We ran DFT (r2SCAN) on hcp Li (space group P63/mmc) and found that its current spin polarization (I_maj − I_min)/(I_maj + I_min) is 0.00 %, its lowest Drude plasma frequency in any crystal direction is 6.63 eV, its intraband plasma frequency maximised over crystal directions is 6.68 eV, its resistivity–MFP product is 10.1 10⁻¹⁶ Ω m², its resistivity–mean free path product along the most favorable axis is 10.0 10⁻¹⁶ Ω m² and its ρλ figure of merit along the least favorable axis is 10.3 10⁻¹⁶ Ω m².
When Co1 Nb3 (space group Pm-3n, No. 223) is calculated with DFT (r2SCAN), the current spin polarization (I_maj − I_min)/(I_maj + I_min) is 0.00 %, the lowest Drude plasma frequency in any crystal direction is 2.96 eV, the intraband plasma frequency maximised over crystal directions is 2.96 eV, the resistivity–MFP product is 18.2 10⁻¹⁶ Ω m², the resistivity–mean free path product along the most favorable axis is 18.2 10⁻¹⁶ Ω m² and the ρλ figure of merit along the least favorable axis is 18.2 10⁻¹⁶ Ω m².
We ran DFT (r2SCAN) on Cr2B (space group I4/mcm) and found that its current spin polarization (I_maj − I_min)/(I_maj + I_min) is 0.00 %, its lowest Drude plasma frequency in any crystal direction is 3.48 eV, its intraband plasma frequency maximised over crystal directions is 5.31 eV, its resistivity–MFP product is 9.2 10⁻¹⁶ Ω m², its resistivity–mean free path product along the most favorable axis is 5.6 10⁻¹⁶ Ω m² and its ρλ figure of merit along the least favorable axis is 13.5 10⁻¹⁶ Ω m².
We ran r2SCAN+rVV10 on Ge2 Pr1 Ru2 (space group I4/mmm, No. 139) and found that its current spin polarization (I_maj − I_min)/(I_maj + I_min) is 0.00 %, its Fermi velocity (RMS average) is 5.97 10⁵ m/s, its lowest Drude plasma frequency in any crystal direction is 3.67 eV, its resistivity–MFP product is 15.1 10⁻¹⁶ Ω m², its resistivity–mean free path product along the most favorable axis is 9.8 10⁻¹⁶ Ω m² and its ρλ figure of merit along the least favorable axis is 20.7 10⁻¹⁶ Ω m².
When Ni3 Pd4 (space group C2/m, No. 12) is calculated with DFT (r2SCAN), the current spin polarization (I_maj − I_min)/(I_maj + I_min) is 45 %, the lowest Drude plasma frequency in any crystal direction is 5.01 eV, the intraband plasma frequency maximised over crystal directions is 5.43 eV, the resistivity–MFP product is 9.5 10⁻¹⁶ Ω m², the resistivity–mean free path product along the most favorable axis is 8.4 10⁻¹⁶ Ω m² and the ρλ figure of merit along the least favorable axis is 10.2 10⁻¹⁶ Ω m².
When Sb1 V3 (space group Pm-3m, No. 221) is calculated with DFT (r2SCAN), the current spin polarization (I_maj − I_min)/(I_maj + I_min) is 0.00 %, the lowest Drude plasma frequency in any crystal direction is 2.59 eV, the intraband plasma frequency maximised over crystal directions is 2.59 eV, the resistivity–MFP product is 25.8 10⁻¹⁶ Ω m², the resistivity–mean free path product along the most favorable axis is 25.8 10⁻¹⁶ Ω m² and the ρλ figure of merit along the least favorable axis is 25.8 10⁻¹⁶ Ω m².
We ran r2SCAN+rVV10 on B3 Ca5 N6 (space group Im-3m, No. 229) and found that its current spin polarization (I_maj − I_min)/(I_maj + I_min) is 0.00 %, its Fermi velocity (RMS average) is 2.25 10⁵ m/s, its lowest Drude plasma frequency in any crystal direction is 1.95 eV, its resistivity–MFP product is 32.3 10⁻¹⁶ Ω m², its resistivity–mean free path product along the most favorable axis is 32.3 10⁻¹⁶ Ω m² and its ρλ figure of merit along the least favorable axis is 32.3 10⁻¹⁶ Ω m².
When dizirconium silicide (space group I4/mcm, No. 140) is calculated with DFT (r2SCAN), the current spin polarization (I_maj − I_min)/(I_maj + I_min) is 0.00 %, the lowest Drude plasma frequency in any crystal direction is 2.77 eV, the intraband plasma frequency maximised over crystal directions is 4.69 eV, the resistivity–MFP product is 19.5 10⁻¹⁶ Ω m², the resistivity–mean free path product along the most favorable axis is 11.9 10⁻¹⁶ Ω m² and the ρλ figure of merit along the least favorable axis is 28.7 10⁻¹⁶ Ω m².
When TaMo3 (space group Fm-3m) is calculated with DFT (r2SCAN), the current spin polarization (I_maj − I_min)/(I_maj + I_min) is 0.00 %, the lowest Drude plasma frequency in any crystal direction is 7.25 eV, the intraband plasma frequency maximised over crystal directions is 7.25 eV, the resistivity–MFP product is 7.9 10⁻¹⁶ Ω m², the resistivity–mean free path product along the most favorable axis is 7.9 10⁻¹⁶ Ω m² and the ρλ figure of merit along the least favorable axis is 7.9 10⁻¹⁶ Ω m².
When Ga1 Ge2 Na6 (space group C2/m, No. 12) is calculated with r2SCAN+rVV10, the current spin polarization (I_maj − I_min)/(I_maj + I_min) is 0.00 %, the Fermi velocity (RMS average) is 6.14 10⁵ m/s, the lowest Drude plasma frequency in any crystal direction is 1.63 eV, the resistivity–MFP product is 27.3 10⁻¹⁶ Ω m², the resistivity–mean free path product along the most favorable axis is 13.7 10⁻¹⁶ Ω m² and the ρλ figure of merit along the least favorable axis is 95.5 10⁻¹⁶ Ω m².
When Bi3 O7 Sr1 (space group Pnma, No. 62) is calculated with DFT (r2SCAN), the current spin polarization (I_maj − I_min)/(I_maj + I_min) is -7 %, the lowest Drude plasma frequency in any crystal direction is 0.28 eV, the intraband plasma frequency maximised over crystal directions is 1.91 eV, the resistivity–MFP product is 56.6 10⁻¹⁶ Ω m², the resistivity–mean free path product along the most favorable axis is 31.7 10⁻¹⁶ Ω m² and the ρλ figure of merit along the least favorable axis is 962.5 10⁻¹⁶ Ω m².
We ran DFT (r2SCAN) on Sc2CSb (space group P63/mmc) and found that its current spin polarization (I_maj − I_min)/(I_maj + I_min) is 0.00 %, its lowest Drude plasma frequency in any crystal direction is 1.30 eV, its intraband plasma frequency maximised over crystal directions is 5.46 eV, its resistivity–MFP product is 20.8 10⁻¹⁶ Ω m², its resistivity–mean free path product along the most favorable axis is 14.6 10⁻¹⁶ Ω m² and its ρλ figure of merit along the least favorable axis is 141.7 10⁻¹⁶ Ω m².
When Au1 Ga1 Sn1 (space group P4/nmm, No. 129) is calculated with DFT (r2SCAN), the current spin polarization (I_maj − I_min)/(I_maj + I_min) is 0.00 %, the lowest Drude plasma frequency in any crystal direction is 5.89 eV, the intraband plasma frequency maximised over crystal directions is 6.64 eV, the resistivity–MFP product is 13.1 10⁻¹⁶ Ω m², the resistivity–mean free path product along the most favorable axis is 12.4 10⁻¹⁶ Ω m² and the ρλ figure of merit along the least favorable axis is 15.0 10⁻¹⁶ Ω m².
We ran DFT (r2SCAN) on Ca2 Ga1 Ge1 (space group Amm2, No. 38) and found that its current spin polarization (I_maj − I_min)/(I_maj + I_min) is 0.00 %, its lowest Drude plasma frequency in any crystal direction is 1.27 eV, its intraband plasma frequency maximised over crystal directions is 3.99 eV, its resistivity–MFP product is 38.1 10⁻¹⁶ Ω m², its resistivity–mean free path product along the most favorable axis is 16.8 10⁻¹⁶ Ω m² and its ρλ figure of merit along the least favorable axis is 124.9 10⁻¹⁶ Ω m².
We ran DFT (r2SCAN) on L11 silver antimony telluride and found that its current spin polarization (I_maj − I_min)/(I_maj + I_min) is 0.00 %, its lowest Drude plasma frequency in any crystal direction is 2.38 eV, its intraband plasma frequency maximised over crystal directions is 2.39 eV, its resistivity–MFP product is 47.5 10⁻¹⁶ Ω m², its resistivity–mean free path product along the most favorable axis is 47.1 10⁻¹⁶ Ω m² and its ρλ figure of merit along the least favorable axis is 48.1 10⁻¹⁶ Ω m².
We ran DFT (r2SCAN) on YPt2Zn4 (space group P42/mnm) and found that its current spin polarization (I_maj − I_min)/(I_maj + I_min) is 0.00 %, its lowest Drude plasma frequency in any crystal direction is 4.60 eV, its intraband plasma frequency maximised over crystal directions is 5.91 eV, its resistivity–MFP product is 14.3 10⁻¹⁶ Ω m², its resistivity–mean free path product along the most favorable axis is 11.4 10⁻¹⁶ Ω m² and its ρλ figure of merit along the least favorable axis is 16.3 10⁻¹⁶ Ω m².
We ran r2SCAN+rVV10 on BaHgIn (space group Imm2) and found that its current spin polarization (I_maj − I_min)/(I_maj + I_min) is 0.00 %, its Fermi velocity (RMS average) is 4.15 10⁵ m/s, its lowest Drude plasma frequency in any crystal direction is 2.36 eV, its resistivity–MFP product is 34.7 10⁻¹⁶ Ω m², its resistivity–mean free path product along the most favorable axis is 33.1 10⁻¹⁶ Ω m² and its ρλ figure of merit along the least favorable axis is 37.4 10⁻¹⁶ Ω m².
We ran DFT (r2SCAN) on NaLi2Ag2 (space group P4/mmm) and found that its current spin polarization (I_maj − I_min)/(I_maj + I_min) is 0.00 %, its lowest Drude plasma frequency in any crystal direction is 4.76 eV, its intraband plasma frequency maximised over crystal directions is 7.47 eV, its resistivity–MFP product is 14.9 10⁻¹⁶ Ω m², its resistivity–mean free path product along the most favorable axis is 9.8 10⁻¹⁶ Ω m² and its ρλ figure of merit along the least favorable axis is 20.1 10⁻¹⁶ Ω m².
We ran DFT (r2SCAN) on ordered Mg0.5Cd0.5Ag (space group Fm-3m, No. 225) and found that its current spin polarization (I_maj − I_min)/(I_maj + I_min) is 0.00 %, its lowest Drude plasma frequency in any crystal direction is 8.73 eV, its intraband plasma frequency maximised over crystal directions is 8.73 eV, its resistivity–MFP product is 9.4 10⁻¹⁶ Ω m², its resistivity–mean free path product along the most favorable axis is 9.4 10⁻¹⁶ Ω m² and its ρλ figure of merit along the least favorable axis is 9.4 10⁻¹⁶ Ω m².
When Si2 Ti3 (space group P4/mbm, No. 127) is calculated with DFT (r2SCAN), the current spin polarization (I_maj − I_min)/(I_maj + I_min) is 0.00 %, the lowest Drude plasma frequency in any crystal direction is 2.91 eV, the intraband plasma frequency maximised over crystal directions is 4.33 eV, the resistivity–MFP product is 13.0 10⁻¹⁶ Ω m², the resistivity–mean free path product along the most favorable axis is 8.2 10⁻¹⁶ Ω m² and the ρλ figure of merit along the least favorable axis is 18.5 10⁻¹⁶ Ω m².
When In3 Sc2 (space group P4/m, No. 83) is calculated with DFT (r2SCAN), the current spin polarization (I_maj − I_min)/(I_maj + I_min) is -17 %, the lowest Drude plasma frequency in any crystal direction is 3.10 eV, the intraband plasma frequency maximised over crystal directions is 3.44 eV, the resistivity–MFP product is 19.7 10⁻¹⁶ Ω m², the resistivity–mean free path product along the most favorable axis is 15.9 10⁻¹⁶ Ω m² and the ρλ figure of merit along the least favorable axis is 22.4 10⁻¹⁶ Ω m².
We ran DFT (r2SCAN) on Ba1 S3 Ta1 (space group P63/mmc, No. 194) and found that its current spin polarization (I_maj − I_min)/(I_maj + I_min) is 0.00 %, its lowest Drude plasma frequency in any crystal direction is 1.40 eV, its intraband plasma frequency maximised over crystal directions is 3.81 eV, its resistivity–MFP product is 46.7 10⁻¹⁶ Ω m², its resistivity–mean free path product along the most favorable axis is 24.6 10⁻¹⁶ Ω m² and its ρλ figure of merit along the least favorable axis is 84.8 10⁻¹⁶ Ω m².
When Ca1 Ni1 Sn1 (space group P21/c, No. 14) is calculated with DFT (r2SCAN), the current spin polarization (I_maj − I_min)/(I_maj + I_min) is 0.00 %, the lowest Drude plasma frequency in any crystal direction is 1.57 eV, the intraband plasma frequency maximised over crystal directions is 3.25 eV, the resistivity–MFP product is 35.0 10⁻¹⁶ Ω m², the resistivity–mean free path product along the most favorable axis is 22.4 10⁻¹⁶ Ω m² and the ρλ figure of merit along the least favorable axis is 77.9 10⁻¹⁶ Ω m².
When Al1 Re3 Ti4 (space group Pmmm, No. 47) is calculated with DFT (r2SCAN), the current spin polarization (I_maj − I_min)/(I_maj + I_min) is 0.00 %, the lowest Drude plasma frequency in any crystal direction is 3.20 eV, the intraband plasma frequency maximised over crystal directions is 5.14 eV, the resistivity–MFP product is 11.9 10⁻¹⁶ Ω m², the resistivity–mean free path product along the most favorable axis is 7.6 10⁻¹⁶ Ω m² and the ρλ figure of merit along the least favorable axis is 16.7 10⁻¹⁶ Ω m².
When Pd2 Ta3 (space group I4/mmm, No. 139) is calculated with r2SCAN+rVV10, the current spin polarization (I_maj − I_min)/(I_maj + I_min) is 0.00 %, the Fermi velocity (RMS average) is 4.84 10⁵ m/s, the lowest Drude plasma frequency in any crystal direction is 3.14 eV, the resistivity–MFP product is 10.9 10⁻¹⁶ Ω m², the resistivity–mean free path product along the most favorable axis is 8.5 10⁻¹⁶ Ω m² and the ρλ figure of merit along the least favorable axis is 24.4 10⁻¹⁶ Ω m².
We ran DFT (r2SCAN) on fcc yttrium (space group Fm-3m, No. 225) and found that its current spin polarization (I_maj − I_min)/(I_maj + I_min) is 0.00 %, its lowest Drude plasma frequency in any crystal direction is 4.14 eV, its intraband plasma frequency maximised over crystal directions is 4.14 eV, its resistivity–MFP product is 10.6 10⁻¹⁶ Ω m², its resistivity–mean free path product along the most favorable axis is 10.6 10⁻¹⁶ Ω m² and its ρλ figure of merit along the least favorable axis is 10.6 10⁻¹⁶ Ω m².
When In3 Ti4 Zn1 (space group P4/mmm, No. 123) is calculated with DFT (r2SCAN), the current spin polarization (I_maj − I_min)/(I_maj + I_min) is 0.00 %, the lowest Drude plasma frequency in any crystal direction is 1.47 eV, the intraband plasma frequency maximised over crystal directions is 4.13 eV, the resistivity–MFP product is 18.3 10⁻¹⁶ Ω m², the resistivity–mean free path product along the most favorable axis is 12.9 10⁻¹⁶ Ω m² and the ρλ figure of merit along the least favorable axis is 123.5 10⁻¹⁶ Ω m².
We ran DFT (r2SCAN) on KBaBi2O6 (space group I-42m) and found that its current spin polarization (I_maj − I_min)/(I_maj + I_min) is 0.00 %, its lowest Drude plasma frequency in any crystal direction is 3.81 eV, its intraband plasma frequency maximised over crystal directions is 3.90 eV, its resistivity–MFP product is 36.7 10⁻¹⁶ Ω m², its resistivity–mean free path product along the most favorable axis is 35.9 10⁻¹⁶ Ω m² and its ρλ figure of merit along the least favorable axis is 37.1 10⁻¹⁶ Ω m².
When MoPd2 (space group Immm) is calculated with r2SCAN+rVV10, the current spin polarization (I_maj − I_min)/(I_maj + I_min) is 0.00 %, the Fermi velocity (RMS average) is 5.20 10⁵ m/s, the lowest Drude plasma frequency in any crystal direction is 4.52 eV, the resistivity–MFP product is 8.7 10⁻¹⁶ Ω m², the resistivity–mean free path product along the most favorable axis is 6.1 10⁻¹⁶ Ω m² and the ρλ figure of merit along the least favorable axis is 13.6 10⁻¹⁶ Ω m².
We ran r2SCAN+rVV10 on Pb4 Sn1 Tl4 (space group I4/mmm, No. 139) and found that its current spin polarization (I_maj − I_min)/(I_maj + I_min) is 0.00 %, its Fermi velocity (RMS average) is 10.15 10⁵ m/s, its lowest Drude plasma frequency in any crystal direction is 5.74 eV, its resistivity–MFP product is 15.6 10⁻¹⁶ Ω m², its resistivity–mean free path product along the most favorable axis is 14.6 10⁻¹⁶ Ω m² and its ρλ figure of merit along the least favorable axis is 16.1 10⁻¹⁶ Ω m².
We ran DFT (r2SCAN) on ordered Ba0.5Sr0.5 (space group Cmmm, No. 65) and found that its current spin polarization (I_maj − I_min)/(I_maj + I_min) is 16 %, its lowest Drude plasma frequency in any crystal direction is 1.91 eV, its intraband plasma frequency maximised over crystal directions is 2.37 eV, its resistivity–MFP product is 47.5 10⁻¹⁶ Ω m², its resistivity–mean free path product along the most favorable axis is 36.2 10⁻¹⁶ Ω m² and its ρλ figure of merit along the least favorable axis is 58.0 10⁻¹⁶ Ω m².
When Nb1 Rb1 Se3 (space group Cmc21, No. 36) is calculated with r2SCAN+rVV10, the current spin polarization (I_maj − I_min)/(I_maj + I_min) is 0.00 %, the Fermi velocity (RMS average) is 1.81 10⁵ m/s, the lowest Drude plasma frequency in any crystal direction is 0.39 eV, the resistivity–MFP product is 439.7 10⁻¹⁶ Ω m², the resistivity–mean free path product along the most favorable axis is 287.7 10⁻¹⁶ Ω m² and the ρλ figure of merit along the least favorable axis is 607.1 10⁻¹⁶ Ω m².